Simulation summary

According to ωB97M-V/SMD//B3LYP-D4, the second intermediate in the aqueous cleavage of the Si-Si bond of Si(SiH3)F2-SiH3 (a cluster model of silicon) by HF2⁻ with NH4⁺ (3 further explicit waters, etchant at 1 mol/L, its parts already together, associative path; at this point: with the bond broken and a new group on the center) has an IAO partial charge of the central Si of 1.66 e and a leaving-silicon IAO charge of -0.26 e.
At the r²SCAN level, a Zn atom (bonded to 5 O; 3.02 Å from the defect) at interstitial H (charge +1; as a hydroxyl; nearest metals In at 2.5 Å, In at 2.7 Å, In at 2.7 Å, Zn at 2.8 Å and Zn at 3.0 Å) in In-Ga-Zn oxide (amorphous, 5:1:6 metal atomic ratio) (remark: such values missed their lab check; a learned potential made the glass) shows a ⁶⁷Zn quadrupolar coupling constant C_Q of -21.9 MHz and an asymmetry parameter η of the electric field gradient tensor of 0.33.
According to r²SCAN with semicore states, an In atom (bonded to 6 O at 2.07 to 2.33 Å) in In-Ga-Zn oxide (amorphous, 1:1:2 metal atomic ratio) (defect-free quenched configuration #1) (remark: such values missed their lab check, which had only other elements; a learned potential made the glass) has a ¹¹⁵In quadrupolar coupling constant C_Q of 205 MHz.
According to binary-encounter-Bethe (BEB) theory on Hartree-Fock orbitals with an ωB97M-V threshold, gaseous SeHEt (name: ethylhydridoselenium) (remark: not checked against measurements) has a peak electron-impact TICS of 10.2 Å² and an energy of the electron-impact ionisation cross-section maximum of 66 eV.
According to r²SCAN+rVV10, the band of the bend of SnH bonded to three Si (2 modes per cell) at the reacting site before the step Cl* + H* → HCl(g) (at neighbouring atoms of two dimers in one row (Si-Cl and Sn-H)) on slab of Si(001) with an otherwise unterminated 2×1 surface (supercell cross-section 2.4 nm²) has an ω_harm (intensity-weighted mean) of 461 cm^-1 and a harmonic wavenumber after deuteration (H → D) of 326 cm^-1.
At the PBEsol level, Hf0.5Zr0.5O2 in the polar orthorhombic Pca2_1 structure with Al replacing 6.25% and Si replacing 3.12% of the cations, charge-balanced by vacancies on 1.56% of the O sites (σ = 0, Zr15Hf14Al2SiO63 SQS (one configuration), monodomain, direction 1 = longest axis, direction 3 = +P defined from the fluorite structure) (remark: not checked against measurements) shows a piezoelectric modulus e33 of -1.57 C/m2, a piezoelectric modulus e31 of -1.77 C/m2, a piezoelectric modulus e32 of -1.65 C/m2, a piezoelectric modulus e15 of -0.47 C/m2 and a piezoelectric modulus e24 of 0.89 C/m2.
At the transition-state theory on r²SCAN+rVV10 level, the reaction Hf(NMe2)4 → C8H23HfN4* + H* (by C-H scission; Hf(NMe2)4 = tetrakis(dimethylamido)hafnium) at a full inhibitor layer of benzenethiol (bound by PhSH → C6H5* + S* + ½ H2; 2.0 per nm²), less one molecule per cell, on clean W(110) (1.48 nm² supercell, gas pressure 10 Pa) (remark: not checked against measurements; with estimated vibrations) shows an Arrhenius activation energy of the reaction from the adsorbed state at 250 °C of 0.48 eV, a log₁₀ of the Arrhenius prefactor for the surface reaction starting from the adsorbed state, in s⁻¹, at 250 °C of 13.1, a log10 of the forward rate constant from the adsorbed state (s⁻¹) at 250 °C of 8.4, a log kb (base 10, backward reaction, s⁻¹) at 250 °C of 2.1 and a log10 γ (γ = reaction probability per collision) at 250 °C of 0.0.
At the r²SCAN+rVV10//rev-vdW-DF2 level, bond scission in SiHCl3* yielding SiCl3* + H* on TiSi2(111) (Strukturbericht C54, Si-terminated, 8.8 preadsorbed Si* per nm²) (cell cross-section 1.36 nm^2) (remark: the same calculation in rev-vdW-DF2 missed its lab check on clean surfaces' barriers) shows an energy barrier for the surface reaction from the adsorbed initial state of 0.93 eV, an ETS − E(separately adsorbed products) of 1.66 eV and an ETS − E(gas-phase reactant) of 0.55 eV.
According to RPBE on r²SCAN+rVV10 geometries, single Au atom on freestanding pristine monolayer WSe2 in the 1H phase (remark: not checked against measurements) has an activation energy for penetration of the sheet from the site where it lands of 5.22 eV.
At the PBEsol level, a rutile cell of 8 TiO2 formula units in which germanium replaces 1 of the titanium atoms ((101) epitaxy on SnO2, misfit fully accommodated elastically, film symmetry P1) (remark: not checked against measurements) shows a lowest optical phonon frequency ω(Γ) for the 24-atom cell with no LO-TO correction of 79 cm^-1 and a highest optic-mode wavenumber at the Brillouin-zone centre (cell of 24 atoms, LO–TO splitting omitted) of 762 cm^-1.
At the rev-vdW-DF2 level, surface-bound Al(N(CH3)3) on Al3Sc (111), Al/Sc-terminated shows a shortest adsorbate-surface Al-Al bond length of 2.52 Å, an intra-adsorbate Al–N bond length of 2.08 Å and an intra-adsorbate C–N bond length of 1.48 Å.
At the r²SCAN on HSE06 geometries level, substitutional cobalt on the gallium site in monoclinic gallia (charge -1, spin 3/2, on the Ga site with 6 O at a mean 2.00 Å, about Cs symmetry, nucleus: Ga with 6 O at 1.89 to 2.12 Å, 3.02 Å from the atom with the most spin, mean of 2 alike) (remark: the isotropic part lacks core polarization; in a test radical the isotropic part was over 25% off the all-electron value) shows a Fermi contact term for ⁶⁹Ga of -8.17 MHz and a ⁶⁹Ga anisotropic hyperfine parameter b (A∥ = a + 2b) of 0.56 MHz.
At the r²SCAN level, non-defect Zn-O bond near the interface of a-InGa3Zn2O8 covered by a-Al2O3 (0.5 Å into the amorphous InGa3Zn2O8 from interface 2, total charge 0, reaction: Zn-O + H2 → Zn-H + H-O) (remark: one path at one site in one model; the H2 is bound to the site; the start is hardly a minimum; not checked against measurements) shows an Ea (forward) of 0.00 eV and a reaction energy of -0.15 eV.
At the r²SCAN+rVV10 level, Mo_6 on clean W-terminated WC(0001) (most stable flat-lying geometry) shows a shortest Mo-Mo bond length in the cluster of 2.34 Å, a minimum distance to surface W atoms of 2.49 Å, a cluster net charge from Bader analysis of -0.62 e, a net spin magnetisation of the cluster by Hirshfeld partitioning of 0.0 μB and a binding energy of the cluster to the surface, relative to the free cluster in the same frozen geometry (positive if bound) of 18.95 eV.
At the PBEsol on HSE06 geometries level, the mean line of the regular Al atoms inside the AlAs in a stack of pseudomorphic AlAs on GaAs(001) (remark: one small model of the interface; the frozen core made Al's shifts 12% off in test molecules) shows a std. dev. over atoms of the initial-state Al 2p BE shift of 0.00 eV.
According to r²SCAN+rVV10, PhSH adsorbed on amorphous SiO2 with 4.1 Si-CH3 per nm² (coverage 0.69 per nm², intact) (remark: not checked against measurements; one small patch, and a learned potential made the glass) has an adsorption energy, defined as E(adsorbate/surface) − E(surface) − E(free adsorbate) of -0.76 eV.
At the harmonic transition-state theory on rev-vdW-DF2 level, the reaction RuCp(CO)* → Ru(Cp)* + CO* on Ru(0001) (remark: this method missed its lab check on barriers) shows a log10(kf/s⁻¹) at 200 °C of 10.3, a log10(kf/s⁻¹) at 300 °C of 10.8, a log10(kf/s⁻¹) at 400 °C of 11.2 and a log10 of the reverse rate constant in s⁻¹ at 300 °C, per site at unit coverages of 9.3.
According to r²SCAN-D4//ωB97X-D3(BJ), gas-phase OH⁺ formation via e⁻ + RhF2(OH) → RhF2 + OH⁺ + 2e⁻ (remark: not checked against measurements) has an Eth (thermochemical, 0 K) of 15.48 eV.
At the HSE06 level, Ga on Si's site in beta-Si3N4 in P63/m (charge 0, spin 1/2, about Cs symmetry, nucleus: Si with 4 N at 1.73 to 1.74 Å, 3.35 Å from the atom with the most spin, mean of 4 alike) shows a spin density integrated over the atom's Voronoi cell of 0.000 electrons, a site-projected net spin of p character (PAW sphere) of -0.001 electrons and a d-projected spin magnetization within the atom's PAW sphere of 0.001 electrons.
At the r²SCAN with HSE06 band edges level, Cd on Ga's site in zinc-blende GaAs in F-43m (remark: this method missed its lab check) shows a highest stable charge state of 0.00 e and a lowest stable charge state q of -1 e.
At the r²SCAN level, an O atom (bonded to 2 In, 1 Ga and 1 Zn; 3.27 Å from the defect) at interstitial H (charge -1; as H on metal; nearest metals Ga at 1.6 Å, Zn at 2.3 Å, Zn at 2.5 Å, In at 3.1 Å and Ga at 3.1 Å) in a-InGaZnO4 cooled at a rate of 270 × 10¹² K/s (remark: not checked against measurements; a learned potential made the glass; usually not the lowest form at this charge; without the cell's charged background, about 0.2 eV higher per unit of positive charge; with the core hole its sign may differ) shows an O 1s binding energy shift without final-state effects, relative to the O average in the defect-free film of 0.00 eV and an initial-state O 1s core-level binding energy shift relative to the same atom in the defect-free structure of -0.08 eV.
At the ωB97M-V without VV10//ωB97X-D3(BJ) level, gaseous CoMe(CO)2 (name: dicarbonyl(methyl)cobalt) (remark: not checked against measurements) shows an average static electronic dipole polarizability of 11.2 Å^3.
According to HSE06, O-doped wurtzite Al0.83Sc0.17N with O on 12.5% of anion sites and charge-compensating vacancies on 4.17% of cation sites (zero stress, one Al38Sc8N42O6 special quasirandom structure (SQS)) (remark: this method missed its lab check) has a computed band gap (counting any defect levels) of 4.5 eV.
According to r²SCAN ΔSCF on r²SCAN+rVV10 geometries, a surface Co atom (bonded to H and 7 Si; 0.6 Å below the adsorbate-free surface's top heavy atom) beside reacted SiH(NMe2)3 (split into C6H18N3Si (on Co and Si) and H (on Co)) on bare CoSi2(111), ending in a Si-Co-Si trilayer (coverage 0.91 per nm²) (remark: its lab check passed, but had no case like this; its calibration, in a metal, may not carry over; other products may be lower) has a BE(Co 2p3/2) relative to the Fermi edge with single-line experimental calibration of 778.54 eV.
At the LAK level, tetragonal CuYP2 in P4/nmm (crystal structure from r2SCAN) shows an areal ballistic conductance for transport normal to the (001) plane of 0.0847 ×10¹⁵ S/m², an areal ballistic conductance for transport normal to the (100) plane of 0.517 ×10¹⁵ S/m², an areal ballistic conductance for transport normal to the (110) plane of 0.445 ×10¹⁵ S/m², an areal ballistic conductance for transport normal to the (101) plane of 0.484 ×10¹⁵ S/m² and an areal ballistic conductance for transport normal to the (111) plane of 0.430 ×10¹⁵ S/m².
According to r²SCAN+rVV10 in VASP, SiH4 adsorbed at the bare (110) facet of In0.5Ga0.5As (coverage 0.69 × 10¹⁴ cm⁻², molecular state) (remark: this method missed its lab check; the alloy is an ordered stand-in) has an adsorption energy, defined as E(adsorbate/surface) − E(surface) − E(free adsorbate) of -0.35 eV.
According to HSE06, substitutional gold on the yttrium site in cubic yttrium(III) oxide (24d Wyckoff site with 6 oxygen neighbors, average site–O distance 2.28 Å) (remark: the carriers may be the host's own; a charge may not be stable; a further charge may be stable) has a highest stable charge state of 2 e.
According to PBEsol, the vanadium adatom on the silicon/vanadium-terminated (0001) face of C40-type VSi2 (bulk-truncated surface) (remark: not checked against measurements; its lowest form is V on Si's site plus Si adatom; uses lower magnetic states in which it wasn't relaxed; this ideal face wouldn't be stable in equilibrium) has an effective formation energy for the stoichiometric composition of the bulk at 300 °C, relative to that bulk of 1.10 eV.
At the RPBE on r²SCAN geometries level, Al migration by the interstitial mechanism in TaC in Fm-3m (remark: not checked against measurements) shows a migration energy for three-dimensional diffusion of 2.36 eV and a formation energy of the highest transition state for Al migration, referenced to bulk Al of 10.35 eV.
According to harmonic transition-state theory on RPBE//rev-vdW-DF2, the splitting of surface-bound SiH2I2 into surface-bound SiHI2 and one hydrogen adatom on the nickel/silicon-terminated (010) face of NiSi (b the shortest axis, c the longest) has a log10(kf/s⁻¹) at 200 °C of 12.6, a log10(kf/s⁻¹) at 300 °C of 12.7, a log10(kf/s⁻¹) at 400 °C of 12.8 and a log₁₀ of the surface reaction probability per collision from the gas phase at 300 °C of -2.7.
At the PBE0-D3(BJ)/SMD//B3LYP-D4 with 12 explicit outer waters level, the reaction [B(OH)3] + C2H4O2 ⇌ [B(C2H3O2)(OH)2] + H2O in aqueous solution (ligand, in any protonation state: acetate) (remark: not checked against measurements, and ωB97M-V/SMD's mean absolute error on binding constants is 1.8 log units) shows a log10(Keq) at T = 25 °C of -6.7.
According to RPBE + transition-state theory with r²SCAN vibrations, orthorhombic AlHf in Cmcm (stoichiometric composition) (remark: the same calculation in r2SCAN missed its lab check on diffusion in compounds; a lower path may exist) has a diffusion activation energy Q in the c direction at 300 °C for net transport of entire formula units (not tracer diffusion) of 3.82 eV, a log10 Dc of whole formula units (Dc in cm²/s, net transport along c, not tracer) at 100 °C of -52.4, a log10 Dc of whole formula units (Dc in cm²/s, net transport along c, not tracer) at 300 °C of -34.4 and a log10 Dc of whole formula units (Dc in cm²/s, net transport along c, not tracer) at 400 °C of -29.4.